DFT results

r2SCAN+rVV10 gives SrYAuSe3 (strontium yttrium gold selenide) (P2_1/m) an energy offset between the first and second valence bands of 0.55 eV.

r2SCAN+rVV10 predicts that C19H16N2O4 (P1) has an energy offset between the first and second valence bands of 0.49 eV.

r2SCAN meta-GGA predicts that zinc diselenite (Pbcn) has an energy offset between the first and second valence bands of 0.08 eV.

r2SCAN+rVV10 gives C6H6NO8PrS (P-1) an energy offset between the first and second valence bands of 0.07 eV.

r2SCAN meta-GGA predicts that K2LiGa3F12 (potassium lithium gallium fluoride) (R-3m) has an energy offset between the first and second valence bands of 0.00 eV.

r2SCAN meta-GGA predicts that NASICON sodium titanium phosphate has an energy offset between the first and second valence bands of 0.09 eV.

r2SCAN meta-GGA predicts that CsRb2CdF5 (cesium rubidium cadmium fluoride) (Immm) has an energy offset between the first and second valence bands of 0.07 eV.

r2SCAN+rVV10 predicts that C3H2F3N3S (P2_1/c) has an energy offset between the first and second valence bands of 0.00 eV.

r2SCAN meta-GGA predicts that Cu2S2SeSi (Imm2) has an energy offset between the first and second valence bands of 0.37 eV.

r2SCAN+rVV10 predicts that Hg3Te2Cl2 (I213) has an energy offset between the first and second valence bands of 0.01 eV.

r2SCAN meta-GGA gives AgS2SeTlZr (P2_1/m) an energy offset between the first and second valence bands of 0.38 eV.

r2SCAN meta-GGA predicts that Sr2Ca(AsO4)2 (R-3m) has an energy offset between the first and second valence bands of 0.00 eV.